Calculated properties

[r2SCAN-D4//ωB97X-D3(BJ)] the gas-phase dissociative ionization e⁻ + Zr(OiPr)2 → Zr(OiPr) + OiPr⁺ (rearranged) + 2 e⁻ (remark: not checked against measurements; a ground state's spin is unsure): thermochemical threshold energy at 0 K = 10.64 eV
[binary-encounter-Bethe (BEB) theory on Hartree-Fock orbitals with an ωB97M-V threshold] gaseous SnH3(NHtBu), name: (tert-butylamido)trihydridotin (remark: not checked against measurements): peak total electron-impact ionization cross section = 17.8 Å², electron energy at the peak of the ionization cross section = 71 eV
[r2SCAN + T-matrix and Boltzmann transport] wurtzite InN in P63mc, Sn on In's site, charge +1, no free-carrier scattering, 1e20 defects/cm³ (remark: this method missed its lab check on dopants that give free carriers; the defect's scattering is probably a little low): mean phonon-defect scattering rate (0.5 THz) = 0.0034 ns⁻¹, mean phonon-defect scattering rate (1 THz) = 0.052 ns⁻¹, mean phonon-defect scattering rate (1.5 THz) = 0.25 ns⁻¹, mean phonon-defect scattering rate (2 THz) = 0.83 ns⁻¹, mean phonon-defect scattering rate (3 THz) = 6.9 ns⁻¹, mean phonon-defect scattering rate (4 THz) = 8.8 ns⁻¹
[ωB97M-V//PBE0-D3(BJ)] gaseous RhCp(CO)(PH3): ground-state spin multiplicity = 1
[ωB97M-V//r2SCAN+rVV10] exposed (100) plane of delta-phase ZnCl2, ligand transfer Cl* + HCOOH → HCOO* + HCl, which hands HCOO to a top Zn atom (originally bonded to 4 Cl), lateral cell area of 1.82 nm² (remark: r2SCAN+rVV10 missed its lab check on barriers; a lower path may exist): activation barrier (from the adsorbed state) = 1.21 eV, transition-state energy (relative to the separated reactants) = 0.74 eV, reverse barrier (from the adsorbed products) = 0.75 eV, overall barrier (largest rise from any state to a later one, desorption included) = 1.21 eV
[r2SCAN-D4//ωB97X-D3(BJ)] electron-impact fragmentation of CHF2CF2CHF2 gas into the cation CHF2CF2CHF⁺ and the atomic anion F⁻, parent molecule: 1,1,2,2,3,3-hexafluoropropane (remark: not checked against measurements): thermochemical threshold energy at 0 K = 10.77 eV
[HSE06] an O vacancy with added 2 F near the interface of amorphous HfO2 on amorphous InGaZnO4, 2.4 Å into the amorphous InGaZnO4 from interface 1 (remark: one site in one model; includes a wider rearrangement of the stack; a lower structure may be missing; not checked against measurements): binding energy (positive if bound) relative to 2 separate atoms of interstitial F 5.0 Å into the amorphous InGaZnO4 (Fermi level at the VBM of amorphous InGaZnO4) = 1.50 eV, binding energy (positive if bound) relative to 2 separate atoms of interstitial F 5.0 Å into the amorphous InGaZnO4 (Fermi level at mid-gap of amorphous InGaZnO4) = 1.50 eV, binding energy (positive if bound) relative to 2 separate atoms of interstitial F 5.0 Å into the amorphous InGaZnO4 (Fermi level at the CBM of amorphous InGaZnO4) = 1.50 eV
[scalar-relativistic r2SCAN] isolated system of one neutral neon atom and one neutral tin atom, lowest-energy electronic state found: highest occupied orbital energy (0.5 Å apart) = -4.84 eV, highest occupied orbital energy (0.6 Å apart) = -5.26 eV, highest occupied orbital energy (0.7 Å apart) = -5.04 eV, highest occupied orbital energy (0.8 Å apart) = -4.73 eV, highest occupied orbital energy (0.9 Å apart) = -3.94 eV, highest occupied orbital energy (1 Å apart) = -4.62 eV